{"formula": "CsYHgBr6", "sg": "P312", "xc": "r²SCAN", "calculated band gap [eV]": 2.66}